First-principles data

Task: estimate the ωB97X-D3(BJ) result for gaseous CH2ClI (name: chloroiodomethane).
Answer: C(center)–H(ligand) distance 1.085 angstrom, internuclear separation R(C–Cl) 1.759 angstrom, internuclear separation R(C–I) 2.119 angstrom, chlorine–carbon–hydrogen angle 109 degrees, chlorine–carbon–iodine angle 113 degrees and angle subtended at C by two H atoms 111 degrees

Q: What does HSE06 on r²SCAN geometries give for a Zn atom (bonded to 5 O; to 4 O without the defect; 2.34 Å from the defect) at interstitial H (charge -1; as a hydroxyl; nearest metals Zn at 2.3 Å, Ga at 2.5 Å, In at 2.7 Å, In at 2.7 Å and In at 2.7 Å) in amorphous In-Ga-Zn oxide (In:Ga:Zn = 3:2:1) (remark: such values missed their lab check; a learned potential made the glass; it may ionize in a larger cell; metals trap two of the electrons, and in HSE06 such forms are almost never as stable as charge +1; includes a lasting rearrangement of the glass)?
A: The C_Q(⁶⁷Zn) is 15.3 MHz.

Task: estimate the DFT-r2SCAN result for vacancy-assisted diffusion of substitutional B on Al sites in wurtzite AlN (P6₃mc) (path: the lowest for long-range travel within one plane, charge -3) (remark: not checked against measurements).
Answer: barrier height for migration 1.98 eV

Task: estimate the RPBE//rev-vdW-DF2 result for Co(CH₃N(CH₃)CH₂CHN(CH₃)CH₃) on the Al/Co-terminated CoAl(110) surface (remark: the same calculation in rev-vdW-DF2 missed its lab check).
Answer: formation energy referenced to solid Co and gas-phase CH₄, NH₃ and H₂ 7.99 eV

Task: estimate the r²SCAN+rVV10 result for Se-site N in free-standing 2H-WSe₂ single layer (remark: a lower bound, as the guest's own compounds aren't counted; not checked against measurements).
Answer: ΔEf, neutral charge state, W-rich, N supplied by N₂ gas 0.34 eV and ΔEf, neutral charge state, Se-rich, N supplied by N₂ gas 1.15 eV

Task: estimate the CCSD(T)//ωB97X-D3(BJ) result for dissociative ionization of gaseous CuCl(OH₂) to CuCl⁺ + H₂O + 2e⁻ by electron impact (remark: not checked against measurements).
Answer: thermochemical reaction threshold ΔE(0 K) 11.43 eV

Task: estimate the DFT-HSE06 result for tetragonal (P42/nmc) Hf0.5Zr0.5O2 with Sb on 12.5% of the cation sites and compensating vacancies on 3.12% of the O sites (stress-free, one quasi-random Hf14Zr14Sb4O62 cell) (remark: not checked against measurements; the tetragonal cell is distorted, and is tetragonal only on average).
Answer: theoretical band-gap energy (counting any defect levels) 3.87 eV

Task: estimate the rev-vdW-DF2 result for the band of the Mo-O stretch of O bonded to Mo and Si (mixed with the Si-O stretch of O bonded to Mo and Si; one mode per cell) at the reacting site after the step O-MoCl4* + NH3 → O-MoCl3(NH2)* + HCl (earlier: MoCl5 binds at O-H and loses Cl as HCl) on α-cristobalite SiO₂(101) surface with 4.9 single silanol groups per nm² (supercell cross-section 1.6 nm²) (remark: such values missed their lab check in r2SCAN+rVV10; the product may have lower forms).
Answer: band position (harmonic approximation) 937 cm⁻¹

Q: What does transition-state theory on RPBE with r²SCAN+rVV10's prefactor give for a single Au atom adsorbed on Mo(110) (remark: the same calculation in r2SCAN+rVV10 missed its lab check on barriers)?
A: The site-to-site jump frequency per path along the easiest direction at 25 °C is 9.5e+08 s⁻¹, the site-to-site jump frequency per path along the easiest direction at 100 °C is 3.5e+09 s⁻¹ and the site-to-site jump frequency per path along the easiest direction at 250 °C is 1.6e+10 s⁻¹.

Q: What does DFT-PBEsol give for YAgSb₂ (P4/nmm) (r2SCAN-optimized geometry)?
A: The ρλ along the a axis at constant λ is 17.0 ×10⁻¹⁶ Ω m², the ρ₀λ product along c (constant mean free path approximation) is 66.0 ×10⁻¹⁶ Ω m² and the ρλ (constant λ, from direction-averaged σ) is 22.5 ×10⁻¹⁶ Ω m².

Task: estimate the PBE0-D3(BJ)//ωB97X-D3(BJ) result for the reaction CoCl₂Br(g) → CoCl₂(g) + Br(g) (remark: not checked against measurements).
Answer: bond dissociation energy D_0 1.42 eV

Q: What does r²SCAN-D4//ωB97X-D3(BJ) give for gaseous NbOCl3 (name: trichlorooxoniobium) (remark: not checked against measurements)?
A: The vertical ionization potential is 11.41 eV, the adiabatic IE is 11.31 eV, the EA_v is 1.43 eV, the EA (adiabatic) is 2.00 eV and the anion vertical electron detachment energy (VEDE) is 2.41 eV.

Task: estimate the PBEsol on rescaled r²SCAN geometries result for a freestanding nanowire (growth direction [101̄0], diameter 0.65 nm) of WC (P6̄m2) (periodic W₈C₈ cell of 16 atoms, current parallel to the wire, at 300 K) (remark: not checked against measurements; functionals differ widely on its moments).
Answer: ballistic conductance at E − EF = -0.2 eV 2.42 G₀, ballistic conductance at E − EF = -0.1 eV 0.452 G₀, ballistic conductance at E − EF = +0.1 eV 0.458 G₀ and ballistic conductance at E − EF = +0.2 eV 1.95 G₀

Q: What does RPBE//rev-vdW-DF2 give for the reaction Mo((CH3)3CN)(N(CH3)2)* → Mo(N(CH3)2)* + (CH3)3CN* on Si-terminated Mo5Si3(110) (remark: this method puts whole depositions too far uphill; a ligand is bound by another atom than usual)?
A: The reaction energy for separately adsorbed reactants and products is -0.70 eV.

Task: estimate the harmonic transition-state theory on optB88-vdW//rev-vdW-DF2 result for the reaction Al(CH3CH(CH2)CH3)2* + TaI5* → Al(CH3CH(CH2)CH3)2I* + TaI4* on Al-terminated Al3Ta(110) (remark: the same calculation in rev-vdW-DF2 missed its lab check on barriers; close to its periodic image, so may depend on the cell's size; a lower minimum lies just before the saddle).
Answer: log₁₀(k1/s⁻¹), forward step, per site with θ = 1 for each adsorbed reactant, T = 200 °C 13.0, log₁₀(k1/s⁻¹), forward step, per site with θ = 1 for each adsorbed reactant, T = 300 °C 13.1 and log₁₀(k1/s⁻¹), forward step, per site with θ = 1 for each adsorbed reactant, T = 400 °C 12.9

Task: estimate the DFT-r2SCAN result for Ni at the coincidence interface of Ru(0001) with β-Si3N4(0001) (most stable site, one solute atom per 1.58 nm², matched at 25:3 surface cells, rotated by 30°, Si3N4 strained by 2.6% and 2.6%) (remark: an idealized interface, with no sites tried inside the Si3N4).
Answer: distance from the Ni solute to the nearest Si atom 2.18 angstrom, distance from the Ni solute to the nearest Ru atom 2.51 angstrom, distance from the Ni solute to the nearest N atom 3.01 angstrom, Q_Bader(Ni solute) -0.36 e, μ_Hirshfeld(Ni solute) 0.00 Bohr magnetons and Voronoi cell volume of the Ni solute 12.9 Å^3

Task: estimate the r²SCAN-D4//ωB97X-D3(BJ) result for the gas-phase dissociative ionization e⁻ + MnCl(CO) → Mn(CO) + Cl⁺ + 2 e⁻ (remark: not checked against measurements; a ligand is only loosely held, with no true bond).
Answer: thermochemical reaction threshold ΔE(0 K) 18.07 eV

Q: What does PBE0-D3(BJ) give for gaseous [AlMe2Br]2?
A: The Al-C bond length (central atom to ligand) is 1.943 angstrom, the Al-Br bond length (central atom to ligand) is 2.477 angstrom, the intrinsic atomic orbital charge on the central Al is 0.96 e, the q(Al) of the central atom from Bader analysis is 2.31 e and the separation of the two central atoms is 3.399 angstrom.

Task: estimate the RPBE-D3//r²SCAN+rVV10 result for HF adsorbed on the clean α-Al₂O₃(0001) surface (coverage 0.73 per nm², reacted: split into F (on Al) and H (on O), 1 F-H bond opened) (remark: not checked against measurements).
Answer: ΔE_ads, reactive, from the gas phase (exothermic < 0) -2.26 eV

Q: What does binary-encounter-Bethe (BEB) theory on Hartree-Fock orbitals with an ωB97M-V threshold give for gaseous TiMeCl (name: chloro(methyl)titanium) (remark: not checked against measurements; Hartree-Fock's electronic state may differ from DFT's)?
A: The 50 eV total electron ionisation (EI) cross-section is 9.86 Å², the 70 eV total electron ionisation (EI) cross-section is 10.3 Å², the 100 eV total electron ionisation (EI) cross-section is 9.90 Å², the 200 eV total electron ionisation (EI) cross-section is 7.80 Å², the 500 eV total electron ionisation (EI) cross-section is 4.56 Å² and the 1000 eV total electron ionisation (EI) cross-section is 2.76 Å².

Q: What does LAK with a full core hole on r²SCAN geometries give for a random O atom in a-InGaZnO (In:Ga:Zn = 3:1:2) (in the absence of defects) (remark: such values missed their lab check; a learned potential made the glass)?
A: The average oxygen K-edge X-ray absorption threshold of 32 sites, taken where the cross section reaches 0.25 Mb with 1 eV broadening and calibration against the measured peak of ZnO is 531.75 eV, the photon energy at which the O K-edge absorption cross-section rises to 0.25 Mb (lowest of 32 sites, 1 eV broadening, calibrated on the experimental ZnO peak) is 530.82 eV, the highest O K-edge XAS onset energy among 32 sites (at a cross section of 0.25 Mb, broadened by 1 eV, aligned to the experimental ZnO peak) is 532.84 eV, the site-to-site variation in the oxygen K-edge onset (1σ, 32 sites) is 0.46 eV, the onset energy E_onset of the O K absorption edge at 0.25 Mb (average of the 4 sites with a first coordination shell of 3 In, 1 eV broadening, calibrated against the measured ZnO peak) is 531.23 eV and the mean O K-edge absorption threshold energy over the 8 sites coordinated to 3 In and 1 Zn (defined at 0.25 Mb, 1 eV broadening, energy axis calibrated on the measured ZnO peak) is 531.77 eV.

Q: What does scalar-relativistic CCSD(T) give for a neutral O atom interacting with a neutral Na atom in vacuum (lowest-energy state found, with respect to the isolated atoms) (remark: not checked against measurements)?
A: The pair potential V(r) at r = 0.07 Å is 11404.9 eV, the pair potential V(r) at r = 0.1 Å is 6769.2 eV, the pair potential V(r) at r = 0.125 Å is 4747.1 eV, the pair potential V(r) at r = 0.15 Å is 3497.7 eV, the pair potential V(r) at r = 0.2 Å is 2115.5 eV and the pair potential V(r) at r = 0.25 Å is 1389.1 eV.

Task: estimate the rev-vdW-DF2 result for CCH₂CH₂CCCHCHC on O-precovered Ir(111) (5.8 O/nm²) (cell cross-section 1.03 nm^2) (remark: the layer rearranges into a higher form than its reference, and a lower one may exist).
Answer: q_ads (Bader) -0.57 e, adsorbate-induced work function change -1.38 eV and top harmonic vibrational frequency of the adsorbed species 3096 cm⁻¹

Task: estimate the CCSD(T)//PBE0-D3(BJ) result for the gas-phase reaction Si(NMe2)3(SH) → Si(NMe2)3 + SH (remark: not checked against measurements).
Answer: bond-breaking enthalpy at 298 K 396.8 kJ/mol